Crystal	Space group	Theory	Formation enthalpy [eV/atom]
Rb2TlGaF6	Fm-3m	r²SCAN	-2.80
MnPaTeS2	P21/m	r²SCAN	-1.33
BaSmCuO5B	P4bm	r2SCAN+U	-2.81
Pt7Fe3	C2/m	r²SCAN	-0.27
Y2W3Si4	P21/c	r²SCAN	-0.54
HfInTe2	R3m	r2SCAN+rVV10	-0.63
Pd5AuIn2	Pbam	r²SCAN	-0.48
HgCu2Cs2Cl6	C2/m	r2SCAN+rVV10	-1.34
In2CoSe4	I-42m	r2SCAN+rVV10	-0.57
MgBaB2O5	C2	r²SCAN	-2.91
Ta2Fe3S8	Pbam	r²SCAN	-0.80
Rh2PtTl2Se6	C2/m	r2SCAN+rVV10	-0.46